| formula | case | method | remark | formation energy (q = -1) [eV] |
|---|---|---|---|---|
| interstitial-type O defect near the boundary of non-crystalline Al$_2$O$_3$ on non-crystalline InGaZnO$_4$ | 0.5 Å into the amorphous InGaZnO4 from interface 1, bonded to 1 O at charge +2, bonded to 2 Ga + 1 Zn at charge -2, Fermi level at the VBM of amorphous InGaZnO4, against O2 molecules | r2SCAN | one site in one model; includes a wider rearrangement of the stack; the defect moves or rebonds away from this site; not checked against measurements | 1.93 |